Computed values

| formula | symmetry | system | theory | remark | E_form [eV] |
|---|---|---|---|---|---|
| Ga3Al5P4As4 | #160 | neutral phosphorus monovacancy (site 3 of 4), 48-atom cell, from the pure elements | DFT (LDA) | doubtful: it includes the strain energy of another functional's geometry | 3.7 |
| Pd2AgSn | #123 | neutral antisite palladium on the tin sublattice, 32-atom cell, from the pure elements | MACE-MPA-0 (machine-learned potential) | - | 0.6 |
| In3Al2NP4 | #8 | neutral aluminum monovacancy (next to 1 N), 30-atom cell, from the pure elements | PET-OMat-S (machine-learned potential) | - | 3.2 |
| CaSc2Cu9 | #12 | neutral antisite copper on the scandium sublattice, 36-atom cell, from the pure elements | DFT-PBEsol | - | 0.8 |
| SrIrSi | #129 | neutral hydrogen interstitial defect, 24-atom cell, from the pure elements | DFT-PBEsol | - | -0.6 |
| Zr2RhNiCu2In2 | P-4m2 | neutral Rh vacancy, 32-atom cell, from the pure elements | r2SCAN+rVV10 | - | 1.6 |
| antiperovskite Co3CuN | - | neutral nitrogen monovacancy, 35-atom cell, from the pure elements | MACE-MPA-0 (machine-learned potential) | - | 0.7 |
| Hf2CoAl8 | #123 | neutral aluminum monovacancy (site 1 of 3), 33-atom cell, from the pure elements | hybrid DFT (HSE06) | doubtful: it includes the strain energy of another functional's geometry | 1.3 |
| LaHg2Tl | #225 | neutral antisite lanthanum on the mercury sublattice, 32-atom cell, from the pure elements | DFT-PBEsol | - | 0.9 |
| Ir7Cu | #225 | neutral copper monovacancy, 32-atom cell, Ir-rich | DFT (r2SCAN) | - | 1.8 |
| PdZrMoSe6 | #8 | neutral boron interstitial defect, 27-atom cell, from the pure elements | r2SCAN+SOC | doubtful: it includes the strain energy of another functional's geometry | 1.5 |
| InAl2N3 | #9 | neutral nitrogen monovacancy (site 1 of 3), 36-atom cell, from the pure elements | DFT (LDA) | doubtful: it includes the strain energy of another functional's geometry | 3.9 |
| ScAuO3 | #65 | neutral gold self-interstitial, 30-atom cell, from the pure elements | MACE-MPA-0 (machine-learned potential) | - | 2.6 |
| Ba3Au | Cmcm | neutral Au vacancy, 24-atom cell, Au-rich | DFT-PBEsol | - | 1.6 |
| KTlCl2 | #123 | neutral copper interstitial defect, 32-atom cell, from the pure elements | SCAN+rVV10 | doubtful: it includes the strain energy of another functional's geometry | 2.4 |
| MgCd7Se6Te2 | C2 | neutral Cd-on-Te antisite, 32-atom cell, from the pure elements | r2SCAN-L | doubtful: it includes the strain energy of another functional's geometry | 2.7 |
| MgZn3Sn2O8 | #12 | neutral tin monovacancy, 28-atom cell, from the pure elements | r2SCAN+D3(BJ)-ATM | - | 10.5 |
| FeInGaO4 | #74 | neutral antisite gallium on the iron sublattice, 28-atom cell, from the pure elements | DFT (r2SCAN) | - | 0.0 |
| BaLa8Ir4 | #2 | neutral nitrogen interstitial defect, 26-atom cell, from the pure elements | DFT (r2SCAN) | - | -1.8 |
| AlPS4 | #12 | neutral sulfur monovacancy (1-fold site), 48-atom cell, from the pure elements | r2SCAN+rVV10 | - | 2.2 |
| ScTaO4 | #10 | neutral tantalum monovacancy, 24-atom cell, from the pure elements | PET-OMat-S+D3(BJ) (machine-learned potential) | doubtful: the cell, or its vacuum, may be too small for this result | 13.4 |
| HgZnC4N4Se4 | #1 | neutral nitrogen self-interstitial, 28-atom cell, from the pure elements | DFT (r2SCAN) | doubtful: it relaxed to a cell whose proportions differ from the given one's by over 8% | 3.1 |
| CaSc4Se5 | #12 | neutral antisite calcium on the scandium sublattice (site 1 of 2), 30-atom cell, from the pure elements | DFT (r2SCAN) | doubtful: it includes the strain energy of another functional's geometry | -0.6 |
| H6Cu3NiO6Cl2 | #166 | neutral oxygen self-interstitial, 36-atom cell, from the pure elements | rMS-RPBEl | doubtful: it includes the strain energy of another functional's geometry | 1.4 |